| Formula | Case | Theory | Remark | Result |
|---|---|---|---|---|
| free-standing (100) slab of tetragonal (P42/nmc) Hf0.5Zr0.5O2 with 8 cation layers | uncapped, strained +1.5% along both in-plane axes, Hf and Zr each occupying every other cation plane, face indexed on a 3.6 × 3.6 × 5.2 Å lattice | r2SCAN+rVV10 | not checked against measurements; the film left that phase as it relaxed, and what it became depends on the search; the k-mesh can miss a band edge | average ionization potential of the two surfaces 6.08 eV; electron affinity referenced to the mean vacuum level of the two surfaces 1.93 eV; theoretical energy gap (counting any surface states) 4.2 eV |
| free-standing (011) slab of polar orthorhombic (Pca21) ZrO2 with 8 cation layers | 1×2 slab, polar c axis, 1 added F⁻ at the positive face and as many F on O sites at the negative face per 76 Å² cell | r2SCAN+rVV10 | the same calculation in HSE06 missed its lab check; it may have no barrier to the lower form; only metastable; the k-mesh can miss a band edge | bulk-referenced ionization potential of the positively polarized surface 7.61 eV; bulk-based ionization potential (IP) of the negative polar face 7.42 eV |
| freestanding (-101)-oriented monoclinic HfO2 (P21/c) thin film with a thickness of 8 cation layers | F substituted for O at 2 F per O, 2 O replaced per 35 Å² on each face | r2SCAN+rVV10 | the same calculation in HSE06 missed its lab check; the k-mesh can miss a band edge | mean bulk-based ionization potential (IP) of the top and bottom surfaces 9.27 eV |